- Cu$_{3}$GaY$_{3}$ (C2/m, monoclinic): r²SCAN colour CIELAB (L*) 81, colour CIELAB (a*) -1, colour CIELAB (b*) 18, colour CIELAB (C*) 18
- AgBiSe$_{4}$Sn (Imma, orthorhombic): r²SCAN+rVV10 volume 27.6 Å³ per atom
- LuNbO$_{4}$ (C2/m, monoclinic): r²SCAN mean Bader basin volume (Lu) 12.6 Å³, mean Bader basin volume (Nb) 9.5 Å³, mean Bader basin volume (O) 16.1 Å³
- Ag$_{2}$AlGaY$_{4}$ (R-3m, rhombohedral): r²SCAN mean Bader basin volume (Y) 17.3 Å³, mean Bader basin volume (Ag) 29.1 Å³, mean Bader basin volume (Ga) 32.0 Å³, mean Bader basin volume (Al) 30.6 Å³
- NiSe$_{3}$SrU (Cmcm, orthorhombic): r²SCAN other spins edge below the valence band top 0.31 eV, other spins edge above the conduction band bottom 0.48 eV
- AcAg$_{2}$F$_{8}$Hg (P-1, triclinic): HSE calculated least direct gap 0.07 eV
- C$_{3}$H$_{10}$Cu$_{2}$N$_{14}$ (P-1, triclinic): r²SCAN+rVV10 elastic constant (C24) 0.1 GPa, elastic constant (C25) -1.2 GPa, elastic constant (C26) -1.5 GPa, elastic constant (C34) 2.9 GPa, elastic constant (C35) -1.2 GPa, elastic constant (C36) -0.6 GPa
- N$_{4}$Sr$_{4}$Zr (P-1, triclinic): r²SCAN mean electron effective mass 0.41 electron masses